DFT results

amorphous InGaZnO4 of low density (5.53 g/cm³), O atom (bonded to 2 Ga and 1 Zn at 1.84 to 1.93 Å), defect-free, quenched sample 3 by HSE06 on r2SCAN geometries (remark: such values missed their lab check; a learned potential made the glass) => C_Q (e²qQ/h) of ¹⁷O 6.31 MHz